Computed values

LAK on r²SCAN geometries run on low-density a-InGaZnO4 (ρ = 4.75 g/cm³), O atom (bonded to 1 In and 2 Zn; 2.84 Å from the defect) at an O vacancy holding one H (charge +1; as H on metal; the missing O was bonded to 1 Ga and 2 Zn; nearest metals Ga at 1.8 Å, Zn at 2.1 Å, Zn at 2.8 Å, In at 3.1 Å and Ga at 3.7 Å) (remark: such values missed their lab check; a learned potential made the glass) finished: ¹⁷O quadrupole coupling C_Q (eQV_zz/h) = 4.95 MHz
r²SCAN+rVV10 run on α-cristobalite SiO2(101) with 4.9 single silanols per nm², reaction O-H* + B2H6 → O-B2H5* + H2 (first ligand exchange), 1.63 nm² cell (remark: other bonds change too) finished: ZPE contribution to the surface reaction barrier Ea, referenced to the adsorbed reactant = -0.02 eV, ZPE correction to the apparent activation barrier, measured from the separated reactants = 0.02 eV, ΔZPE of reaction (separated reactants → separated products) = -0.25 eV
r²SCAN+rVV10 run on O-deficient orthorhombic Pca2_1 HfO2 with uncompensated vacancies on 3.12% of the O sites, film orientation: (001), biaxial strain: 0%, cell: Hf32O62 finished: Hf effective coordination number = 6.6, d_mean(Hf), bond length = 2.129 Å, O effective coordination number = 3.4, d_mean(O), bond length = 2.127 Å
RPBE on rescaled r²SCAN geometries run on ruthenium aluminide (RuAl) (space group #221), freestanding 3.13 nm thick membrane with (100) surface orientation, made, 21 atomic layers, Al-terminated on both sides, T = 300 K, transport along [011] (remark: not checked against measurements) finished: G_ball/W (ΔEF = -0.2 eV) = 54.2 G₀/nm, G_ball/W (ΔEF = -0.1 eV) = 50.0 G₀/nm, G_ball/W (ΔEF = +0.1 eV) = 39.9 G₀/nm, G_ball/W (ΔEF = +0.2 eV) = 33.7 G₀/nm